We ran r²SCAN on LiFeCrOsO6 [R3] and found that its ΔH$_f$ is -1.75 eV atom⁻¹.
When Rh2B [Pnnm] is calculated with r²SCAN, the ΔH$_f$ is -0.30 eV atom⁻¹.
When TaI$_3$Br [P-1, #2] is calculated with r2SCAN+rVV10, the ΔH$_f$ is -0.66 eV atom⁻¹.
When Li$_2$CaCo$_2$N$_2$ [Cmmm, #65] is calculated with r²SCAN, the ΔH$_f$ is -0.52 eV atom⁻¹.
When NiMn$_8$Cl$_{18}$ [P-3m1, #164] is calculated with r2SCAN+U, the ΔH$_f$ is -1.55 eV atom⁻¹.
We ran r²SCAN on Mg$_4$FeH$_6$ [Cmmm, #65] and found that its ΔH$_f$ is -0.20 eV atom⁻¹.
We ran PBE on SrPdPF [P4/nmm, #129] and found that its ΔH$_f$ is -1.94 eV atom⁻¹.
When BaPtF6 [R-3] is calculated with r2SCAN+rVV10, the ΔH$_f$ is -2.71 eV atom⁻¹.
We ran r²SCAN on RbLiSn$_2$ [Fd-3m, #227] and found that its ΔH$_f$ is -0.32 eV atom⁻¹.
We ran r²SCAN on Sr$_4$Ta$_2$O$_9$ [C2/c, #15] and found that its ΔH$_f$ is -3.27 eV atom⁻¹.
We ran r²SCAN on KSnO$_2$F [P4/mmm, #123] and found that its ΔH$_f$ is -2.12 eV atom⁻¹.
We ran r²SCAN on Ba2TiGe2 [Ibam] and found that its ΔH$_f$ is -0.64 eV atom⁻¹.